First-principles data

Formula; Symmetry; Functional; Remark; Result
monoclinic BMnO₃; C2/c, no. 15; DFT (PBE); -; V/N 9.3 Å³ per atom
tetragonal BC₃Lu₃; P4/mmm, no. 123; DFT (r2SCAN); -; magnetic moment per atom 0.00 μB per atom
monoclinic CrO₈Rb₂W₂; C2/m, no. 12; DFT (r2SCAN); -; magnetic moment per atom 0.00 μB per atom
hexagonal Al₃Ce₃CuZn₂; P6̄2m, no. 189; DFT (PBE); -; magnetic moment per atom 0.00 μB per atom
rhombohedral Ca₅Mn₃O₂₄Tc₈; R3, no. 146; DFT (r2SCAN); -; formation enthalpy -2.15 eV/atom
tetragonal BiKTi; P4/nmm, no. 129; DFT (PBE); -; V/N 31.9 Å³ per atom
Nd2Cu2O5; Pbam; DFT (r2SCAN); 4f moments left out; magnetic moment per atom 0.00 μB per atom
tetragonal Fe₂RhSi; P4/nmm, no. 129; DFT (r2SCAN); -; "ferromagnetic stabilization energy at fixed geometry 57.6 meV per magnetic atom; shift in FM stabilisation energy relative to antiparallel order for each 1% of volume expansion -0.49 meV per magnetic atom; ratio of magnetic moment magnitudes, parallel to antiparallel spin order 1.05; relative volume excess of the ferromagnetic state over the antiparallel spin state -0.15 %"
monoclinic AlH₅K₂Na; C2, no. 5; DFT (r2SCAN); -; "crystallographic density D_x 1.66 g/cc; energy relative to competing phases 30 meV/atom; E_coh 2.29 eV/atom"
Mn3FeGeAs; Pmm2; DFT (r2SCAN); -; V/N 14.8 Å³ per atom
YH; P-3m1; DFT (PBE); -; formation enthalpy -0.48 eV/atom
Mg2PtSn; F-43m; DFT (PBE); -; V/N 18.9 Å³ per atom